DFT (r2SCAN) run on Si substituting for Ni at the Σ9 (221)[1-10] symmetric tilt grain boundary in CsCl-type NiAl, 1.35 solute atoms per nm² (remark: not checked against measurements; a lower structure may exist) finished: lowest segregation energy relative to the same kind of site in bulk NiAl (negative if bound) = -1.77 eV